{"compound": "In4GaPSb4", "space_group": "R3m", "method": "r2SCAN", "enthalpy of formation [eV atom⁻¹]": -0.2}
{"compound": "In2Ga3AlSb6", "space_group": "P3m1, no. 156", "method": "PET-MAD-S 1.6 (machine-learned potential)", "enthalpy of formation [eV atom⁻¹]": -0.2}
{"compound": "NiS2", "space_group": "Pnnm, no. 58", "method": "RPA@r2SCAN", "enthalpy of formation [eV atom⁻¹]": -0.4, "experiment": "NiS2 (Pa-3): formation enthalpy = -131.4 kJ/mol (298 K)"}
{"compound": "SnS2", "space_group": "I-42d, no. 122", "method": "SevenNet-0 (machine-learned potential)", "enthalpy of formation [eV atom⁻¹]": -0.3, "experiment": "SnS2 (P-3m1): formation enthalpy = -167 kJ/mol (298 K)"}
{"compound": "Ca2La4Sn2AsN", "space_group": "I4/mmm, no. 139", "method": "r2SCAN", "enthalpy of formation [eV atom⁻¹]": -1.0}
{"compound": "CaMgS2", "space_group": "Cmcm", "method": "PBEsol", "enthalpy of formation [eV atom⁻¹]": -1.8}
{"compound": "Y2AuGe", "space_group": "Amm2, no. 38", "method": "r2SCAN+rVV10", "enthalpy of formation [eV atom⁻¹]": -1.0}
{"compound": "Cd5MgS5Se", "space_group": "P3m1, no. 156", "method": "PET-MAD-S 1.6 (machine-learned potential)", "enthalpy of formation [eV atom⁻¹]": -0.9}
{"compound": "V6CN5", "space_group": "P-3m1", "method": "LDA", "enthalpy of formation [eV atom⁻¹]": -1.2}
{"compound": "Ti3VC2Ge2", "space_group": "P3m1", "method": "MS1", "enthalpy of formation [eV atom⁻¹]": -0.8}
{"compound": "Nb8Ni3Ru", "space_group": "C2/m, no. 12", "method": "HSE06", "enthalpy of formation [eV atom⁻¹]": -0.1}
{"compound": "GdYO2F2", "space_group": "C2/m, no. 12", "method": "r2SCAN", "enthalpy of formation [eV atom⁻¹]": -4.2}
{"compound": "YSc3As3S", "space_group": "Amm2, no. 38", "method": "PBEsol", "enthalpy of formation [eV atom⁻¹]": -1.6}
{"compound": "Mg3PCl3", "space_group": "Pm, no. 6", "method": "HSE06", "enthalpy of formation [eV atom⁻¹]": -1.5}
{"compound": "AcLuTe3", "space_group": "Cmcm, no. 63", "method": "PET-MAD-S 1.6 (machine-learned potential)", "enthalpy of formation [eV atom⁻¹]": -1.7}
{"compound": "TaCuGe2", "space_group": "P4/nmm, no. 129", "method": "PBEsol", "enthalpy of formation [eV atom⁻¹]": -0.2}